the gas-phase reaction Ga(OMe) → Ga + OMe was studied in PBE0-D3(BJ), where its d_reactant(Ga-O), leaving ligand equals 1.787 Å, its overall Wiberg-Mayer bond order between the leaving ligand and the rest of the complex equals 1.01, its relaxed bond force constant k_relaxed for the bond that dissociates equals 275 N/m, its sum of Bader atomic charges over the leaving ligand in the reactant equals -0.69 e and its electronic dissociation energy to unrelaxed fragments equals 396 kJ/mol.